{"compound": "Al3VO6", "space_group": "C2", "method": "r2SCAN+U", "modulus of rigidity (G) [GPa]": 144, "Young modulus [GPa]": 362}
{"compound": "EuSc22HfTe12S24", "space_group": "Pmm2", "method": "r2SCAN+rVV10", "modulus of rigidity (G) [GPa]": 32, "Young modulus [GPa]": 81}
{"compound": "Fe4Ga2B", "space_group": "I4/mcm", "method": "r2SCAN", "modulus of rigidity (G) [GPa]": 66, "Young modulus [GPa]": 166}
{"compound": "ThCoGe2", "space_group": "Cmcm", "method": "r2SCAN", "modulus of rigidity (G) [GPa]": 61, "Young modulus [GPa]": 158}
{"compound": "BaCa4Te5", "space_group": "R-3m", "method": "r2SCAN+rVV10", "modulus of rigidity (G) [GPa]": 25, "Young modulus [GPa]": 61}
{"compound": "CuGeAsTe", "space_group": "R3m", "method": "r2SCAN+rVV10", "modulus of rigidity (G) [GPa]": 21, "Young modulus [GPa]": 58}
{"compound": "CdGaON", "space_group": "P-3m1", "method": "r2SCAN", "modulus of rigidity (G) [GPa]": 39, "Young modulus [GPa]": 106}
{"compound": "Zn11SnTe8Se4", "space_group": "P1", "method": "r2SCAN+rVV10", "modulus of rigidity (G) [GPa]": 20, "Young modulus [GPa]": 53}
{"compound": "Mg2TiRu2", "space_group": "I4/mmm", "method": "r2SCAN", "modulus of rigidity (G) [GPa]": 57, "Young modulus [GPa]": 143}
{"compound": "SnGe4Si3", "space_group": "P-43m", "method": "r2SCAN+rVV10", "modulus of rigidity (G) [GPa]": 54, "Young modulus [GPa]": 132}
{"compound": "Co6Ga2N", "space_group": "I4/mmm", "method": "r2SCAN", "modulus of rigidity (G) [GPa]": 75, "Young modulus [GPa]": 200}
{"compound": "ThCo3", "space_group": "P21/m", "method": "r2SCAN", "modulus of rigidity (G) [GPa]": 34, "Young modulus [GPa]": 92}
{"compound": "BaLa7As6S2", "space_group": "Pmmm", "method": "r2SCAN+rVV10", "modulus of rigidity (G) [GPa]": 42, "Young modulus [GPa]": 104}
{"compound": "LiZr3C2O2", "space_group": "R-3m", "method": "r2SCAN", "modulus of rigidity (G) [GPa]": 95, "Young modulus [GPa]": 237}
{"compound": "HgCdAs4", "space_group": "Pc", "method": "r2SCAN+rVV10", "modulus of rigidity (G) [GPa]": 22, "Young modulus [GPa]": 57}
{"compound": "CsRbBa3PtHfTa2O13", "space_group": "Cmcm", "method": "r2SCAN+rVV10", "modulus of rigidity (G) [GPa]": 64, "Young modulus [GPa]": 162}